Simulation summary

## Mg3Mn5O4(BO3)4 in P1
r2SCAN+U results
compression modulus: 134 GPa

## YAl in Pm-3m
r2SCAN results
compression modulus: 66 GPa

## WRh2Ir in Ama2
r2SCAN results
compression modulus: 336 GPa

## CoSi64 in P-43m
r2SCAN results
compression modulus: 97 GPa

## Y2Ni2Cu3 in C2/m, #12
r2SCAN results
compression modulus: 105 GPa

## ZnGa2Te3Se in P1, #1
r2SCAN+rVV10 results
compression modulus: 39 GPa

## Rb2TlAs in P21/m, #11
r2SCAN+rVV10 results
compression modulus: 17 GPa

## Ba3AgZn2 in P4/mmm, #123
r2SCAN results
compression modulus: 23 GPa